DFT results

[HSE06 hybrid DFT] ordered Mg0.5Hg0.5SnAs1.5P0.5 (P1), biaxially strained by +0.75% in the (001) plane: volume = 27.4 Å³/atom
[rev-vdW-DF2] K2CdGeTe4 (I-4): formation energy = -0.54 eV/atom
[r2SCAN meta-GGA] ordered Ba0.5Ca0.5 (Pm-3m): density of states within about 0.2 eV of the Fermi level = 1.694 states/eV per atom, mean Fermi velocity = 2.450 10⁵ m/s, shear modulus (Hill average) = 4.03 GPa, Young's modulus (Hill average) = 10.81 GPa, elastic constant C11 = 12.16 GPa, elastic constant C12 = 10.97 GPa
[CHGNet 0.3.0 (machine-learned potential)] CeFeGe3 (I4mm): lowest optical phonon at the zone centre (negative if imaginary) = 37.79 cm⁻¹